[rev-vdW-DF2//r2SCAN+rVV10] TiN (100) surface, bare before adsorption, with 16.8 × 10¹⁴ F atoms/cm² adsorbed, removal of one surface atom as TiF4(g), 0.71 nm² cell (remark: not checked against measurements; a rebuilt layer, which a real surface needn't reach; an upper bound; the slab may be too thin): removal energy of the most easily removed site found, with surface species providing any ligands = 4.48 eV